| formula | symmetry | system | theory | result |
|---|---|---|---|---|
| ordered As<sub>2</sub>S<sub>1.5</sub>Se<sub>1.5</sub> | #8 | two-dimensional crystal, 1 layer | PBE+D3(BJ) | cleavage energy E<sub>cl</sub> 0.5 J/m2 |
| B20 AuBe | - | (001) surface, 11.6 Å film | RPBE | density of states within about 0.2 eV of the Fermi energy 0.195 states/eV per atom |